Relaxed structures from a DFT study of the aqueous equilibrium [V(H2O)6]³⁺ + NH2OH ⇌ [V(NH2OH)(H2O)5]³⁺ + H2O; ligand, in any protonation state: hydroxylamine

They can include metastable forms and fragments. Learned potentials proposed many of the starting structures.

A dissolved species (13 H, 1 N, 6 O and 1 V atoms, charge +3, triplet), relaxed in B3LYP-D4 in a continuum of water:
21
pbc="F F F"
V -0.187 -0.147 -0.272
N 0.317 0.301 2.5
O -0.643 -0.013 1.549
H 0.86 1.137 2.214
H 0.977 -0.485 2.636
O 0.187 -0.076 -2.281
O 0.972 1.539 -0.048
O -1.227 -1.881 -0.571
O 1.509 -1.217 0.133
O -1.933 0.886 -0.706
H -2.194 -1.835 -0.665
H -2.37 1.35 0.028
H 2.374 -0.905 -0.183
H -0.512 -0.102 -2.957
H 1.91 1.52 -0.307
H 0.953 0.389 -2.658
H -1.028 -2.668 -0.035
H 1.5 -2.185 0.03
H -1.931 1.5 -1.461
H 0.615 2.395 -0.343
H -0.15 0.499 3.398

A dissolved species (15 H, 1 N, 7 O and 1 V atoms, charge +3, triplet), relaxed in B3LYP-D4 in a continuum of water:
24
pbc="F F F"
V -0.126 0.082 -0.246
N 0.067 -1.207 2.342
O -0.798 -0.735 1.369
H 0.795 -0.5 2.553
H -0.468 -1.407 3.201
O -1.823 1.315 -0.076
O 1.429 -1.334 -0.097
O 1.157 1.035 1.173
O 0.293 -0.258 -2.347
O 0.509 1.932 -1.203
O -1.584 -1.275 -1.005
H 0.54 -2.072 2.033
H -2.547 0.964 0.469
H -1.693 2.236 0.207
H 2.34 -0.998 -0.151
H 1.384 -2.082 -0.717
H 0.827 1.856 1.579
H 2.072 1.22 0.899
H 0.253 -1.188 -2.627
H 1.155 0.073 -2.65
H -0.002 2.194 -1.987
H 0.547 2.722 -0.639
H -2.127 -0.993 -1.761
H -2.202 -1.579 -0.319

A dissolved species (13 H, 1 N, 6 O and 1 V atoms, charge +3, triplet), relaxed in B3LYP-D4 in a continuum of water:
21
pbc="F F F"
V -0.295 -0.126 -0.025
N 1.666 1.838 0.622
O 0.327 1.489 0.714
H 1.827 2.708 1.155
H 2.274 1.094 1.008
O 0.75 0.262 -1.745
O -1.077 -1.775 -0.957
O -1.311 -0.663 1.667
O 1.381 -1.114 0.629
O -1.962 0.89 -0.718
H -0.847 -0.672 2.523
H -1.925 -2.176 -0.7
H 1.337 -1.64 1.447
H -2.255 1.674 -0.223
H 0.261 0.532 -2.542
H 1.939 2 -0.364
H 1.457 -0.342 -2.035
H -2.189 -0.274 1.824
H 1.926 -1.615 -0.002
H -2.763 0.385 -0.939
H -0.52 -2.474 -1.339

A dissolved species (13 H, 1 N, 6 O and 1 V atoms, charge +3, triplet), relaxed in B3LYP-D4 in a continuum of water:
21
pbc="F F F"
V 0.022 -0.396 -0.058
N 0.921 2.186 0.809
O 1.291 0.944 0.314
H 0.695 2.131 1.818
H 1.705 2.847 0.685
O 0.987 -0.678 -1.874
O -1.313 -1.78 -0.756
O -0.949 -0.273 1.73
O 1.169 -1.907 0.702
O -1.242 1.084 -0.744
H -0.473 -0.433 2.563
H -2.248 -1.564 -0.912
H 1.49 -1.859 1.62
H -1.298 1.226 -1.706
H 0.446 -0.86 -2.662
H 0.092 2.553 0.306
H 1.641 -0.007 -2.136
H -1.615 0.415 1.903
H 1.898 -2.26 0.163
H -2.152 1.128 -0.4
H -1.067 -2.497 -1.366

A dissolved species with 12 outer waters (37 H, 1 N, 18 O and 1 V atoms, charge +3, triplet), relaxed in B3LYP-D4 in a continuum of water:
57
pbc="F F F"
V -0.763 -0.015 -0.7
N -0.493 -0.013 2.19
O -1.279 0.361 1.1
H 0.03 0.839 2.542
H 0.197 -0.722 1.891
O -0.287 -0.385 -2.637
O 0.389 1.649 -0.83
O -1.812 -1.764 -0.731
O 0.883 -1.079 -0.024
O -2.445 1.034 -1.341
H -2.483 -1.918 0.004
H -2.748 1.747 -0.731
H 1.757 -0.625 -0.147
H -0.674 0.235 -3.299
H 1.355 1.465 -0.657
H 0.654 -0.622 -2.904
H -1.219 -2.558 -0.764
H 0.915 -2.022 -0.323
H -2.358 1.407 -2.25
H 0.128 2.462 -0.313
H -1.126 -0.417 2.914
O -0.358 3.706 0.682
H -0.256 4.626 0.397
H -1.327 3.542 0.782
O 0.862 2.311 2.788
H 0.504 2.899 2.088
H 1.808 2.178 2.557
O 4.27 0.57 -2.625
H 5.143 0.145 -2.642
H 4.373 1.379 -3.153
O 2.143 -1.106 -3.336
H 2.347 -1.951 -2.906
H 2.892 -0.512 -3.097
O 0.23 -3.56 -0.765
H 0.469 -4.01 -1.589
H 0.242 -4.251 -0.054
O -2.6 -1.211 3.629
H -3.216 -0.603 4.069
H -2.425 -1.907 4.284
O 2.814 0.719 -0.306
H 3.229 1.108 0.498
H 3.465 0.735 -1.044
O -1.743 1.53 -3.935
H -2.35 1.315 -4.66
H -1.315 2.361 -4.196
O 3.568 1.842 2.089
H 4.111 2.646 2.057
H 4.028 1.258 2.714
O -2.825 2.591 0.876
H -2.409 1.789 1.269
H -3.62 2.779 1.397
O -3.535 -2.231 1.202
H -3.249 -1.854 2.066
H -4.407 -1.843 1.03
O 0.216 -5.408 1.225
H 0.913 -5.267 1.885
H -0.611 -5.373 1.733
